Computed values

At the r2SCAN+D3(BJ)-ATM level, a (010) slab of monoclinic Ti-Mo-Al compound TiMoAl$_{6}$ in #12 (film thickness 5.7 Å) (remark: doubtful: it includes the strain energy of another functional's geometry) shows an E$_{surf}$ of 2.21 J m-2.